[DFT (r2SCAN)] Ba3RbO2 [Pmmn, no. 59]: lowest optical phonon frequency at Γ = 13 cm^-1, ω_max(Γ) without LO-TO splitting = 375 cm^-1
[r2SCAN+rVV10] Mg2LiSbP(101) slab [P2_1, no. 4]: specific surface energy = 0.61 J/m²